[rev-vdW-DF2//r2SCAN+rVV10] ZnF2(110), ligand transfer F* + SiCl2(CH3)2 → Cl* + SiFCl(CH3)2, which hands Cl to a top Zn atom (originally bonded to 5 F), 1.65 nm² cell (remark: not checked against measurements): energy of the most stable bound state found, relative to the separated reactants = -1.64 eV, energy of the separated products relative to the most strongly bound state found = 0.92 eV
[rev-vdW-DF2//r2SCAN+rVV10] F-terminated wurtzite ZnO(10-10) with 11.9 F/nm², ligand transfer F* + Al(CH3)3 → CH3* + AlF(CH3)2, which hands CH3 to a top Zn atom (originally bonded to 4 F and 1 O), 1.34 nm² cell (remark: not checked against measurements; the surface is metastable, as it has a lower form): energy of the most stable bound state found, relative to the separated reactants = -2.27 eV, energy of the separated products relative to the most strongly bound state found = 1.67 eV
[ωB97M-V//r2SCAN+rVV10] ZrF4 (β polymorph), (100) surface, ligand transfer F* + AlCl(CH3)2 → Cl* + AlF(CH3)2, which hands Cl to a top Zr atom (originally bonded to 6 F), 1.54 nm² cell (remark: not checked against measurements): energy of the most stable bound state found, relative to the separated reactants = -1.97 eV, energy of the separated products relative to the most strongly bound state found = 2.03 eV
[r2SCAN+rVV10] m-HfO2(-111) fluorinated to 18.3 F per nm², ligand transfer F* + AlCl2(CH3) → Cl* + AlFCl(CH3), which hands Cl to a top Hf atom (originally bonded to 5 F and 3 O), 1.31 nm² cell (remark: not checked against measurements; the starting site has a lower form; the surface is metastable, as it has a lower form): energy of the most stable bound state found, relative to the separated reactants = -1.66 eV
[rev-vdW-DF2//r2SCAN+rVV10] five-coordinate site of α-AlF3(01-12), ligand transfer F* + SiHCl(CH3)2 → Cl* + SiHF(CH3)2, which hands Cl to a top Al atom (originally bonded to 5 F), 1.92 nm² cell (remark: not checked against measurements): energy of the most stable bound state found, relative to the separated reactants = -1.48 eV
[rev-vdW-DF2//r2SCAN+rVV10] m-ZrO2(-111) fluorinated to 18.0 F per nm², ligand transfer F* + AlCl(CH3)2 → Cl* + AlF(CH3)2, which hands Cl to a top Zr atom (originally bonded to 5 F and 3 O; already with 1 Cl in place of as many F), 1.33 nm² cell (remark: not checked against measurements; the starting surface has a lower form; the surface is metastable, as it has a lower form): energy of the most stable bound state found, relative to the separated reactants = -1.57 eV
[HSE06-D3(BJ)//r2SCAN+rVV10] LaF3(0001), ligand transfer F* + BCl3 → Cl* + BFCl2, which hands Cl to a top La atom (originally bonded to 9 F; already with 1 Cl in place of as many F), 1.33 nm² cell (remark: not checked against measurements): energy of the most stable bound state found, relative to the separated reactants = -2.13 eV
[ωB97M-V//r2SCAN+rVV10] MgCl2(10-14), ligand transfer Cl* + Sn(acac)2 → acac* + SnCl(acac), which hands acac to a top Mg atom (originally bonded to 5 Cl), 1.56 nm² cell (remark: not checked against measurements): energy of the most stable bound state found, relative to the separated reactants = -1.96 eV, energy of the separated products relative to the most strongly bound state found = 1.32 eV
[r2SCAN+rVV10] fluorinated α-phase Al2O3(0001) with 10.2 F per square nanometre, ligand transfer F* + SiHCl(CH3)2 → Cl* + SiHF(CH3)2, which hands Cl to a top Al atom (originally bonded to 2 O and 2 F), 1.37 nm² cell (remark: not checked against measurements; the starting site has a lower form): energy of the most stable bound state found, relative to the separated reactants = -1.31 eV, energy of the separated products relative to the most strongly bound state found = 1.12 eV
[HSE06-D3(BJ)//r2SCAN+rVV10] GaN(0001) at θ(F) = 0.75 ML with respect to top-layer Ga, ligand transfer F* + TiCl4 → Cl* + TiFCl3, which hands Cl to a top Ga atom (originally bonded to 3 N and 3 F), 1.40 nm² cell (remark: not checked against measurements; the polar slab has an unscreened field): energy of the most stable bound state found, relative to the separated reactants = -3.62 eV
[HSE06-D3(BJ)//r2SCAN+rVV10] ScF3(100), fivefold site, ligand transfer F* + SiCl(CH3)3 → Cl* + SiF(CH3)3, which hands Cl to a top Sc atom (originally bonded to 5 F), 1.62 nm² cell (remark: not checked against measurements): energy of the most stable bound state found, relative to the separated reactants = -1.66 eV, energy of the separated products relative to the most strongly bound state found = 1.40 eV